We ran PBEsol on HSE06 geometries on Ga on Si's site next to Ga on Si's site in diamond cubic Si (Fd-3m) (charge -1, spin 1/2, about D3d symmetry, nucleus: Si with 4 Si at 2.35 to 2.36 Å, 3.75 Å from the atom with the most spin, mean of 6 alike) (remark: the isotropic part lacks core polarization) and found that its isotropic part of the ²⁹Si hyperfine tensor is -16.2 MHz and its anisotropic ²⁹Si hyperfine constant b (A∥ = a + 2b) is -3.89 MHz.